Computed values

monoclinic KLiSi₁₀O₂₁ [P2/c, No. 13], element: Si | an NMR calculation (GIPAW in r²SCAN-L) | largest ²⁹Si shielding span: 126 ppm
chalcopyrite CuAlS2 [I-42d], (110) surface | r²SCAN+rVV10 | ionization potential: 5.68 eV
tetragonal MoIn₁₅Al₁₆Sb₃₂ [P4̄2m, No. 111] | r²SCAN+rVV10 | crystal density: 5.04 g/cm^3 | energy relative to competing phases: 50 meV atom⁻¹ | E_coh per atom: 3.22 eV/atom
orthorhombic Ti₂GeSe [Pmma, No. 51] | r²SCAN+rVV10 | incompressibility: 111 GPa
(010)-oriented monoclinic V₃O surface [C2/m, No. 12] | PBEsol | E_vac − EF: 4.26 eV
Na3ScCl6 [P63/mcm] | r²SCAN+rVV10 | crystal density: 2.22 g/cm^3 | energy relative to competing phases: 36 meV atom⁻¹ | E_coh per atom: 3.81 eV/atom
tetragonal HfOS [P4/nmm, No. 129] | HSEsol | calculated lowest direct bandgap: 1.80 eV | calculated E_gap with SO coupling: 1.68 eV | crystal density: 9.56 g/cm^3 | energy relative to competing phases: 12 meV atom⁻¹
LiMg5Nb5O17(SO4) [Cc] | r²SCANh | ΔEf: -2.74 eV/atom